Calculated properties

amorphous SiO₂ dried to 1.4 free OH per nm², with strained Si atoms exposed, reaction Si2H6 → SiH2(SiH3)* + H* (opening one of the surface's Si-O bonds), 1.45 nm² surface unit cell; optB88-vdW//r2SCAN+rVV10 (remark: r2SCAN+rVV10 missed its lab check on barriers; one patch of a glass that a learned potential made; the slab has a lower form); TS energy relative to separated reactants: -0.23 eV
junction with 2 monolayers of bcc Ta(110) between two fcc Rh(111) electrodes, bottom-up layer order, 11:9:11 surface meshes in the common cell, largest strain 0.4%, in-plane misorientation of close-packed rows 5° between layers 1 and 2 and 5° between layers 2 and 3, crystal axes of the two leads aligned; DFT-r2SCAN (remark: an idealized interface); out-of-plane separation Δz between adjacent Ta and upper Rh layers: 2.20 Å; shortest Ta–Rh(upper) distance: 2.58 Å
4-layer stack of H-MoTe2 in AbA CaC AcA CbC stacking, stacking listed bottom to top, anions in uppercase; HSE06 on r2SCAN+rVV10 geometries (remark: not checked against measurements); site-averaged electrostatic potential difference φ_2 − φ_1 (layers indexed bottom to top): 58.3 mV; site-averaged electrostatic potential difference φ_3 − φ_2 (layers indexed bottom to top): 0.0 mV; site-averaged electrostatic potential difference φ_4 − φ_3 (layers indexed bottom to top): -58.3 mV
Ir (space group Fm-3m), Ru on Ir's site; DFT-r2SCAN (remark: not checked against measurements); solution energy of Ru relative to bulk Ru: -0.19 eV
InGaZnO₄ (indium gallium zinc oxide) (space group P2/m, #10), (Al_Ga + Vac_O) complex, ordered cation arrangement, at the O site with 2 Ga and 2 Zn nearest neighbours, mean distance 1.99 Å, net magnetization 1 μB in charge state +1 and 0 μB in charge state 0, metastable structure in charge state +1; DD-r2SCAN (remark: one charge is never the lowest (negative U); the pair isn't bound at some charges); mass-weighted atomic displacement between the relaxed +1 and 0 charge states: 4.89 amu^½ Å; maximum atomic displacement between charge states +1 and 0: 0.30 Å
dissociative ionization of gaseous YS by electron impact to form Y⁺ + S + 2 e⁻; ωB97M-V//ωB97X-D3(BJ) (remark: not checked against measurements; a ground state's spin is unsure; spin-contaminated); thermochemical reaction threshold ΔE(0 K): 11.30 eV
α-Al₂O₃ (0001), hydroxylated to 15.3 bridging OH per nm², with 5.8 HCl adsorbed per nm², removal of one surface atom as AlCl3(g), surface unit cell of 1.37 nm²; RPBE//r2SCAN+rVV10 (remark: not checked against measurements; an upper bound); removal energy of the most easily removed site found, with surface species providing any ligands: 1.82 eV
one added water molecule (whole or as two hydroxyls) in amorphous In-Ga oxide (In:Ga = 3:1), at a site beside a void where it rests at charge 0 as two hydroxyls, with O bonded to Ga at 1.94 Å, In at 2.18 Å, and O bonded to In at 2.21 Å, In at 2.23 Å; HSE06 (relaxed in HSE06) (remark: a learned potential made the glass; not checked against measurements, and a related check on crystals missed; one site in one model); energy of the dissociated state (two OH groups) relative to the molecular state: -1.02 eV
an isolated pair of neutral O and Zr atoms, lowest electronic state found, head-on collision, by centre-of-mass energy; scalar-relativistic r2SCAN (remark: not checked against measurements); minimum internuclear distance at a collision energy of 300 eV: 0.644 Å; minimum internuclear distance at a collision energy of 1000 eV: 0.4326 Å; minimum internuclear distance at a collision energy of 3000 eV: 0.2817 Å
surface-hydroxylated m-ZrO₂(1̄11) (4.5 OH_br/nm²), surface O atom (bonded to 3 Zr, and to Mo of the adsorbate; 1.1 Å below the adsorbate-free surface's top heavy atom) beside the adsorbed product of the step O-H* + MoO2Cl2 → O-MoO2Cl* + HCl, coverage = 0.75/nm2; HSE06 ΔSCF on r2SCAN+rVV10 geometries (remark: its lab check passed, but had no case like this; the product may have lower forms); O 1s binding energy (referenced to the vacuum level of the adsorbate-free surface, calibrated to one measured line): 534.73 eV; O 1s BE shift from the substrate signal: 0.10 eV
InP (indium phosphide), point defect Asᵢ; r2SCAN+rVV10 with HSE06 band edges (remark: a lower state may be missing; a charge may not be stable; the guest may have taken a host atom's site); (+2/+1) double donor level above the valence band: 0.26 eV; (+2/+1) double donor level below the conduction band: 1.16 eV
0.25 ML O(hcp)/Ru(0001)-(2×2), I atom (bonded to Hf, and to Ru of the surface) of intact adsorbed HfI4, coverage = 0.99/nm2; PBEsol ΔSCF on r2SCAN+rVV10 geometries (remark: not checked against measurements; partly dissociated, with a bond stretched by over 18%; a bond of the surface opens); I 3d5/2 XPS chemical shift referenced to I bonded to Hf in the free HfI₄ molecule after addition of the adsorbate-free surface's work function: -1.44 eV